Relaxed structures from a DFT study of these cases:
- bulk polar (Pca21) HfO2; stress-free
- bulk AlB2-type TiB2; stress-free
- a shorted capacitor of polar (Pca21) HfO2 (001) between Ti-ended TiB2(0001) electrodes; 8 cation planes thick, AlB2-type TiB2 strained to fit the film, abrupt single-domain model

They can include metastable forms, forms that only their symmetry keeps from distorting, and reference structures, such as a clean host or a free molecule. Many lattices were held, and may come from another functional. Learned potentials proposed many of the starting structures, and made any amorphous part.

A periodic stack of film and electrode (60 B, 48 Hf, 96 O and 40 Ti atoms), relaxed in r2SCAN+rVV10 with its third lattice vector free:
244
Lattice="5.2214 0 0 0 15.0354 0 1.3401 6.0993 32.4559" pbc="T T T"
Hf 4.966 4.992 0.002
Hf 2.401 12.544 0.002
O 3.331 0.995 0.724
O 3.395 11 0.738
O 0.701 11.609 0.712
O 0.797 1.595 0.763
O 3.307 5.973 0.794
O 0.699 6.625 0.781
O 1.334 4.018 1.078
O 3.947 8.579 1.072
O 3.991 13.645 1.12
O 1.381 13.995 1.14
O 3.957 3.551 1.202
O 1.347 9.048 1.186
Hf 0.105 12.65 2.435
Hf 2.72 14.993 2.441
Hf 0.131 2.621 2.468
Hf 2.713 4.957 2.471
Hf 0.103 7.641 2.462
Hf 2.741 9.983 2.454
O 4.481 0.943 3.177
O 1.871 1.63 3.22
O 4.446 5.965 3.227
O 1.834 6.635 3.224
O 4.479 10.973 3.205
O 1.868 11.662 3.165
O 3.775 3.602 3.734
O 1.157 3.99 3.701
O 3.767 8.613 3.689
O 1.163 9 3.721
O 3.765 13.63 3.683
O 1.154 14.008 3.689
Hf 2.393 2.627 4.993
Hf 4.994 4.965 4.99
Hf 2.385 7.638 4.983
Hf 5.003 9.976 4.98
Hf 2.394 12.65 4.96
Hf 5.007 14.99 4.966
O 0.641 1.648 5.7
O 3.262 5.956 5.729
O 0.651 6.647 5.724
O 3.25 10.955 5.686
O 0.648 11.668 5.677
O 3.26 15.973 5.686
O 3.954 8.603 6.237
O 1.341 9.003 6.249
O 3.956 13.618 6.214
O 1.346 14.021 6.217
O 3.952 3.6 6.263
O 1.341 4.001 6.25
Hf 5.351 2.635 7.508
Hf 2.734 4.96 7.516
Hf 5.341 7.639 7.508
Hf 2.738 9.969 7.495
Hf 5.345 12.653 7.479
Hf 2.734 14.989 7.483
O 1.881 1.658 8.205
O 1.859 6.644 8.246
O 4.493 10.946 8.191
O 1.88 11.672 8.178
O 4.49 15.969 8.186
O 4.469 5.957 8.258
O 3.792 13.619 8.729
O 1.18 14.021 8.731
O 3.791 3.6 8.789
O 1.177 4.003 8.792
O 3.785 8.601 8.771
O 1.18 9 8.771
Hf 2.39 2.639 10.032
Hf 4.998 4.955 10.049
Hf 2.394 7.636 10.034
Hf 5.005 9.965 10.012
Hf 2.402 12.649 9.986
Hf 5.012 14.993 9.992
O 3.251 10.938 10.702
O 0.641 11.67 10.672
O 3.247 15.965 10.674
O 0.641 16.701 10.723
O 3.272 5.964 10.811
O 0.658 6.633 10.785
O 3.955 13.615 11.228
O 1.345 14.023 11.231
O 3.946 3.599 11.324
O 1.341 4.004 11.337
O 3.958 8.598 11.299
O 1.34 8.99 11.297
Hf 2.755 9.961 12.524
Hf 5.37 12.664 12.485
Hf 2.757 14.983 12.494
Hf 5.369 2.636 12.56
Hf 2.74 4.954 12.596
Hf 5.332 7.624 12.567
O 4.506 15.943 13.142
O 4.498 10.946 13.24
O 1.888 11.68 13.158
O 1.887 16.689 13.277
O 4.456 5.957 13.388
O 1.835 6.625 13.362
O 3.88 13.575 13.727
O 1.271 14.056 13.73
O 3.809 8.582 13.846
O 1.206 9.011 13.809
O 3.81 3.584 13.857
O 1.198 4.002 13.916
Hf 2.37 12.683 14.992
Hf 4.983 14.961 14.992
Hf 2.287 7.707 15.112
Hf 4.991 9.986 15.066
Hf 2.358 17.652 15.142
Hf 4.917 4.859 15.166
O 1.413 11.026 15.725
O 4 16.603 15.696
O 3.957 11.545 15.944
O 3.62 6.39 16.046
O 1.289 16.116 15.968
O 1.017 6.19 16.051
O 0.8 13.51 16.102
O 3.402 14.144 16.094
O 3.575 8.97 16.297
O 0.921 8.679 16.365
O 0.995 3.641 16.451
O 3.581 3.878 16.46
Hf 2.531 10.465 17.323
Hf 4.842 7.442 17.422
Hf 4.998 17.153 17.394
Hf 2.242 5.123 17.48
Hf 4.5 13.021 17.544
Hf 1.898 14.679 17.545
O 3.905 5.775 18.632
O 1.263 6.977 18.623
O 3.945 11.342 18.693
O 1.284 16.355 18.69
O 3.943 8.594 18.825
O 1.353 10.022 18.856
Ti 5.652 5.588 20.046
Ti 5.63 11.528 20.044
Ti 3.004 13.062 19.981
Ti 5.599 14.673 19.956
Ti 2.985 16.188 19.997
Ti 3.142 4.161 20.093
Ti 3.028 7.102 20.075
Ti 5.689 8.605 20.119
Ti 5.703 17.637 20.121
Ti 3.081 10.044 20.151
B 1.279 13.112 21.546
B 3.889 14.617 21.542
B 1.327 4.106 21.624
B 4.805 4.101 21.635
B 2.188 5.595 21.632
B 4.797 7.089 21.63
B 2.167 11.604 21.597
B 3.912 11.607 21.634
B 4.763 13.111 21.56
B 2.151 14.619 21.555
B 1.299 16.119 21.626
B 4.777 16.12 21.579
B 2.192 17.63 21.608
B 3.926 17.63 21.61
B 3.928 5.602 21.662
B 1.314 7.09 21.661
B 2.188 8.587 21.67
B 3.93 8.586 21.694
B 1.315 10.096 21.687
B 4.802 10.098 21.654
Ti 5.668 5.59 23.246
Ti 3.05 10.105 23.247
Ti 5.657 11.617 23.224
Ti 3.035 13.119 23.202
Ti 5.646 14.61 23.2
Ti 3.047 16.112 23.208
Ti 5.662 17.618 23.224
Ti 3.053 19.123 23.236
Ti 3.054 7.089 23.254
Ti 5.664 8.589 23.254
B 2.176 11.608 24.836
B 3.914 11.609 24.839
B 1.302 13.112 24.828
B 4.783 13.112 24.827
B 2.173 14.613 24.826
B 3.913 14.612 24.827
B 1.305 16.113 24.833
B 4.786 16.112 24.834
B 2.181 17.613 24.842
B 3.92 17.615 24.841
B 4.795 19.117 24.848
B 2.185 5.588 24.857
B 3.924 5.587 24.861
B 1.313 7.093 24.867
B 4.794 7.093 24.866
B 2.182 8.597 24.866
B 3.922 8.598 24.866
B 1.307 10.103 24.857
B 4.79 10.102 24.853
B 1.312 19.118 24.851
Ti 5.654 11.603 26.449
Ti 3.042 13.115 26.444
Ti 5.665 5.593 26.468
Ti 3.056 7.1 26.482
Ti 5.662 8.596 26.483
Ti 3.046 10.092 26.47
Ti 5.654 14.619 26.452
Ti 3.049 16.112 26.464
Ti 5.662 17.602 26.463
Ti 3.052 19.11 26.459
B 2.188 5.586 28.027
B 2.168 11.599 28.013
B 4.778 13.111 28.012
B 2.174 14.61 28.044
B 4.796 19.111 28.017
B 3.926 5.591 28.078
B 1.315 7.097 28.102
B 4.797 7.094 28.115
B 2.183 8.598 28.121
B 3.921 8.596 28.114
B 1.306 10.095 28.1
B 4.787 10.097 28.055
B 3.906 11.601 28.055
B 1.294 13.113 28.053
B 3.914 14.614 28.09
B 1.307 16.109 28.093
B 4.79 16.106 28.102
B 2.182 17.605 28.096
B 3.922 17.605 28.086
B 1.314 19.11 28.069
Ti 5.639 11.625 29.58
Ti 3.031 13.09 29.578
Ti 5.618 17.639 29.638
Ti 3.103 19.149 29.579
Ti 5.718 20.57 29.586
Ti 3.008 7.063 29.659
Ti 5.618 8.612 29.691
Ti 3.081 10.144 29.651
Ti 5.689 14.574 29.65
Ti 2.999 16.088 29.671
O 2.17 11.617 30.829
O 4.786 13.094 30.832
O 4.863 19.238 30.886
O 2.261 20.452 30.917
O 2.235 14.581 31.043
O 4.854 10.152 31.053
Hf 3.806 8.705 32.372
Hf 3.708 13.707 32.443
Hf 6.419 16.079 32.36
Hf 6.372 6.165 32.451
